Calculated properties

1. PbCdK2 (space group No. 63), valence-band holes: HSE06 + spin-orbit coupling thermopower at 600 K for a doping level of 1e+18 cm⁻³ -40 uV/K, thermopower at 600 K for a doping level of 1e+19 cm⁻³ 268 uV/K, thermopower at 600 K for a doping level of 1e+20 cm⁻³ 306 uV/K, thermopower at 600 K for a doping level of 1e+21 cm⁻³ 131 uV/K
2. Zn2LaPN4 (space group No. 121), valence-band holes: HSE06 + spin-orbit coupling thermopower at 600 K for a doping level of 1e+18 cm⁻³ 696 uV/K, thermopower at 600 K for a doping level of 1e+19 cm⁻³ 499 uV/K, thermopower at 600 K for a doping level of 1e+20 cm⁻³ 312 uV/K, thermopower at 600 K for a doping level of 1e+21 cm⁻³ 168 uV/K